Computed values

At the DFT (r2SCAN) level, Na2MnSiO4 [Pc] shows a formation energy per atom of -2.40 eV atom⁻¹.
According to r2SCAN+rVV10, monoclinic cesium technetium sulfide (Cs$_{4}$Tc$_{6}$S$_{13}$) [C2/c] has a formation energy per atom of -0.99 eV atom⁻¹.
At the r2SCAN+rVV10 level, MgVO2 [R-3m] shows a formation energy per atom of -2.65 eV atom⁻¹.
At the r2SCAN+rVV10 level, tetragonal francium strontium bismuth arsenide (Fr$_{2}$Sr$_{2}$BiAs) [P4mm] shows a formation energy per atom of -0.92 eV atom⁻¹.
According to DFT-PBE, tetragonal Sc$_{2}$TiPt$_{5}$ intermetallic [P4/mmm] has a formation energy per atom of -0.95 eV atom⁻¹.
According to DFT (r2SCAN), TaO2Te [P21/m] has a formation energy per atom of -2.18 eV atom⁻¹.
At the DFT (r2SCAN) level, PbGeO4 [Cmmm] shows a formation energy per atom of -1.29 eV atom⁻¹.
At the r2SCAN+U level, Na2NiCl4 [Cmmm] shows a formation energy per atom of -1.62 eV atom⁻¹.
At the r2SCAN+rVV10 level, CsZnCl3 [Pnma] shows a formation energy per atom of -1.87 eV atom⁻¹.
According to PBE0, cubic lutetium indium fluoride (LuInF$_{6}$) [Fm$\bar{3}$m] has a formation energy per atom of -3.46 eV atom⁻¹.
At the optB86b-vdW level, monoclinic O$_{2}$H$_{5}$Cl [C2/m] (spin-unpolarized) shows a formation energy per atom of -0.97 eV atom⁻¹.
At the r2SCAN+rVV10 level, hexagonal Mg(OH)Cl (magnesium hydroxide chloride) [P6$_{3}$mc] shows a formation energy per atom of -2.06 eV atom⁻¹. When Mg(OH)Cl (phase not stated) is measured, the formation enthalpy is -191.3 kcal/mol (298 K).
According to r2SCAN+rVV10, hexagonal lithium gold chloride (LiAuCl$_{2}$) [P6$_{3}$/mmc] has a formation energy per atom of -1.20 eV atom⁻¹.
At the DFT (r2SCAN) level, cubic FePd$_{6}$Bi intermetallic [Fm$\bar{3}$m] shows a formation energy per atom of -0.16 eV atom⁻¹.
At the DFT (r2SCAN) level, tetragonal LiSi$_{2}$B [P4$_{2}$/mnm] shows a formation energy per atom of -0.04 eV atom⁻¹.
According to r2SCAN+U, LiGdW2O8 [P-1] has a formation energy per atom of -2.66 eV atom⁻¹.
According to r2SCAN+rVV10, monoclinic Y$_{2}$RbSbS$_{5}$ [P2$_{1}$/c] has a formation energy per atom of -1.72 eV atom⁻¹.
At the r2SCAN+rVV10 level, RuOF3 [Immm] shows a formation energy per atom of -1.64 eV atom⁻¹.
According to DFT (r2SCAN), cubic yttrium copper gallium oxide (YCu$_{3}$Ga$_{4}$O$_{12}$) [Im$\bar{3}$] has a formation energy per atom of -1.75 eV atom⁻¹.
At the rev-vdW-DF2 level, ScOF [Pmmn] shows a formation energy per atom of -3.88 eV atom⁻¹.
At the DFT (r2SCAN) level, cubic Pd$_{2}$MnPb intermetallic [Fm$\bar{3}$m] shows a formation energy per atom of -0.31 eV atom⁻¹.
At the DFT (r2SCAN) level, BaCo2Ge2 [I4/mmm] shows a formation energy per atom of -0.33 eV atom⁻¹.
According to rev-vdW-DF2, ellisite (Tl$_{3}$AsS$_{3}$) [R3m] has a formation energy per atom of -0.34 eV atom⁻¹.
According to DFT (r2SCAN), orthorhombic SrGe$_{2}$ (strontium digermanide) [Cmmm] has a formation energy per atom of -0.52 eV atom⁻¹.
At the DFT-PBE level, CsBiTe2 [R-3m] shows a formation energy per atom of -0.63 eV atom⁻¹.
According to DFT (r2SCAN), Y2ScPt3 [Immm] has a formation energy per atom of -1.34 eV atom⁻¹.
At the DFT (r2SCAN) level, orthorhombic thorium titanium nitride (ThTi$_{2}$N$_{4}$) [Pmmn] shows a formation energy per atom of -1.71 eV atom⁻¹.
At the r2SCAN+rVV10 level, trigonal Hf$_{2}$NCl$_{2}$ [P$\bar{3}$m1] shows a formation energy per atom of -1.88 eV atom⁻¹.
According to r2SCAN+U, Na2U3O10 [I4/mmm] (no spin) has a formation energy per atom of -2.88 eV atom⁻¹.
At the PBE0 level, triclinic Na$_{2}$C$_{3}$O$_{6}$ [P$\bar{1}$] shows a formation energy per atom of -1.48 eV atom⁻¹.
At the DFT (r2SCAN) level, monoclinic cesium titanium tantalum oxide (CsTiTaO$_{5}$) [C2/m] shows a formation energy per atom of -3.05 eV atom⁻¹.
According to DFT (r2SCAN), orthorhombic LiTaNb intermetallic [Cmme] has a formation energy per atom of 0.07 eV atom⁻¹.